1. W3Tc (space group Pm-3n): MACE-MPA-0 (machine-learned potential) shear modulus (Hill average) 111.0 GPa, Young's modulus (Hill average) 301.5 GPa, elastic constant C11 583.6 GPa, elastic constant C12 239.4 GPa, elastic constant C44 82.15 GPa, Poisson's ratio (Hill average) 0.358
2. Fe3PtNi8 (space group Pmmm): MACE-MPA-0 (machine-learned potential) shear modulus (Hill average) 102.4 GPa, Young's modulus (Hill average) 265.0 GPa, Poisson's ratio (Hill average) 0.294, longitudinal speed of sound in a polycrystal 5.959 km/s, transverse speed of sound in a polycrystal 3.217 km/s, elastic Debye temperature 471.7 K
3. ZnTe: DFT (LDA) shear modulus (Hill average) 22.53 GPa, Young's modulus (Hill average) 59.34 GPa, elastic constant C11 73.33 GPa, elastic constant C12 44.28 GPa, elastic constant C44 30.24 GPa [measured: shear modulus = 23.5 GPa, Young's modulus = 61.1 GPa, C11 = 71.5 GPa (cubic, single crystal, 298 K), C12 = 41 GPa (sphalerite, single crystal), C44 = 31.2 GPa (300 K)]
4. HfZr2N3 (space group P2/m): SevenNet-0 (machine-learned potential) shear modulus (Hill average) 98.41 GPa, Young's modulus (Hill average) 262.9 GPa, Poisson's ratio (Hill average) 0.336, longitudinal speed of sound in a polycrystal 6.573 km/s, transverse speed of sound in a polycrystal 3.268 km/s, elastic Debye temperature 475.5 K